Cu2ZnSiSe4 (I-42m), carriers: electrons by full matrix elements in PBEsol, on HSE06's bands → electron mobility calculated with full electron–phonon matrix elements 1400 cm² V⁻¹ s⁻¹
BaYAlTiO6 (Pc, No. 7) by DFT (r2SCAN) → formation energy per atom -3.46 eV atom⁻¹